ωB97M-V//ωB97X-D3(BJ) gives gaseous InH(OEt) (name: ethoxohydridoindium) (remark: not checked against measurements) an IE_v of 7.83 eV, an adiabatic ionization energy (AIE) of 6.76 eV, an EA (vertical) of 1.35 eV, an adiabatic electron affinity of 1.87 eV and an anion vertical electron detachment energy (VEDE) of 2.22 eV. GGA-PBEsol predicts that the open [11-2] step on the (111) surface of CoSi2 (cobalt disilicide) (fluorite structure, unreconstructed, terrace ending in a whole Si-Co-Si layer, one layer high, from the vicinal (132) surface with terraces 7.5 Å wide, third lowest-energy edge termination in PBEsol at midway chemical potentials, whose least coordinated atom is Co with 4 neighbours, with 1 fewer Si atom per period than the crystal and its terraces would have, mean over the Si atoms with 7 neighbours within 2.76 Å) has a displacement Δz from the ideal bulk site along the outward normal of the vicinal surface of -0.03 Å and a mean bond strain with respect to the bulk crystal of -0.9 %. scalar-relativistic r2SCAN gives an isolated neutral N–P atom pair (lowest-energy spin-unrestricted solution found) a spin-squared expectation value ⟨S²⟩ at 0.1 Å of 6.00, a spin-squared expectation value ⟨S²⟩ at 0.125 Å of 2.00, a spin-squared expectation value ⟨S²⟩ at 0.15 Å of 2.00, a spin-squared expectation value ⟨S²⟩ at 0.2 Å of 2.01, a spin-squared expectation value ⟨S²⟩ at 0.25 Å of 2.01 and a spin-squared expectation value ⟨S²⟩ at 0.3 Å of 2.01. detailed balance with unit sticking on rev-vdW-DF2 gives IrCp(CO)2 adsorbed on Si-terminated IrSi(011) (axes b < a < c) (remark: this method missed its lab check on binding energies) a base-10 logarithm of the desorption rate constant in s⁻¹ at 200 °C of -4.3, a base-10 logarithm of the desorption rate constant in s⁻¹ at 300 °C of -0.3 and a base-10 logarithm of the desorption rate constant in s⁻¹ at 400 °C of 2.6.